DFT results

Sr2Cu2Sn (Immm) | DFT (r2SCAN) | average Bader charge of Sr 1.29 e | average Bader charge of Cu -0.67 e | average Bader charge of Sn -1.23 e
La4CoPt3 (#25) | DFT (r2SCAN) | average Bader charge of La 1.39 e | average Bader charge of Co -0.99 e | average Bader charge of Pt -1.52 e
Rh4IrGa5 (#123) | DFT (r2SCAN) | average Bader charge of Rh -0.66 e | average Bader charge of Ir -0.91 e | average Bader charge of Ga 0.71 e
Mg3Au5 (Cmmm) | DFT (r2SCAN) | average Bader charge of Mg 1.63 e | average Bader charge of Au -0.98 e
Cs2SeF6 (#164) | DFT (r2SCAN) | average Bader charge of Cs 0.94 e | average Bader charge of Se 2.31 e | average Bader charge of F -0.70 e
BaPt2SnBi (P21/m) | r²SCAN+rVV10 | average Bader charge of Ba 1.30 e | average Bader charge of Pt -1.07 e | average Bader charge of Sn 0.52 e | average Bader charge of Bi 0.33 e
BaPdO(AsO4) (#15) | DFT (r2SCAN) | average Bader charge of Ba 1.68 e | average Bader charge of Pd 1.26 e | average Bader charge of As 2.76 e | average Bader charge of O -1.14 e
K2Ni2CrSe4 (C2/m) | DFT (r2SCAN) | average Bader charge of K 0.80 e | average Bader charge of Ni 0.41 e | average Bader charge of Cr 1.26 e | average Bader charge of Se -0.92 e
La6Ir4Ag (#63) | DFT (r2SCAN) | average Bader charge of La 1.35 e | average Bader charge of Ir -1.73 e | average Bader charge of Ag -1.23 e
C5H8IN3 (#14) | r²SCAN+rVV10 | average Bader charge of C 0.60 e | average Bader charge of H 0.20 e | average Bader charge of N -1.31 e | average Bader charge of I -0.69 e
Ba3Sn2Bi3 (#12) | r²SCAN+rVV10 | average Bader charge of Ba 1.24 e | average Bader charge of Sn -0.49 e | average Bader charge of Bi -0.92 e
CaGa2Al (Pnma) | DFT (r2SCAN) | average Bader charge of Ca 1.39 e | average Bader charge of Ga -1.25 e | average Bader charge of Al 1.12 e
Mn2PuSe4 (#63) | DFT (r2SCAN) | average Bader charge of Mn 1.21 e | average Bader charge of Pu 1.73 e | average Bader charge of Se -1.03 e
Y3MoO7 (#20) | r²SCAN+U | average Bader charge of Y 2.25 e | average Bader charge of Mo 2.70 e | average Bader charge of O -1.35 e
Ag6MnBr12 (#148) | r²SCAN+U+rVV10 | average Bader charge of Ag 0.62 e | average Bader charge of Mn 1.38 e | average Bader charge of Br -0.43 e
MgCo4Ga11 (#10) | DFT (r2SCAN) | average Bader charge of Mg 1.56 e | average Bader charge of Co -0.69 e | average Bader charge of Ga 0.11 e
Rh7Ir3 (C2/m) | DFT (r2SCAN) | average Bader charge of Rh 0.06 e | average Bader charge of Ir -0.15 e
Mg4Pd15Te (#123) | DFT (r2SCAN) | average Bader charge of Mg 1.62 e | average Bader charge of Pd -0.46 e | average Bader charge of Te 0.40 e
SrCa2ScSe4 (P2/m) | r²SCAN+rVV10 | average Bader charge of Sr 1.43 e | average Bader charge of Ca 1.46 e | average Bader charge of Sc 1.68 e | average Bader charge of Se -1.51 e
As2Te2Se (#166) | r²SCAN+rVV10 | average Bader charge of As 0.34 e | average Bader charge of Te -0.10 e | average Bader charge of Se -0.49 e
MgCuIn3 (P21/c) | DFT (r2SCAN) | average Bader charge of Mg 1.54 e | average Bader charge of Cu -0.75 e | average Bader charge of In -0.26 e
Zr3ZnGa3 (#12) | DFT (r2SCAN) | average Bader charge of Zr 1.35 e | average Bader charge of Zn -0.59 e | average Bader charge of Ga -1.15 e
RbKCl2F2 (#107) | DFT (r2SCAN) | average Bader charge of Rb 0.89 e | average Bader charge of K 0.89 e | average Bader charge of Cl -0.09 e | average Bader charge of F -0.80 e
Na2Rh2GeS6 (#12) | DFT (r2SCAN) | average Bader charge of Na 0.86 e | average Bader charge of Rh 0.64 e | average Bader charge of Ge 1.37 e | average Bader charge of S -0.73 e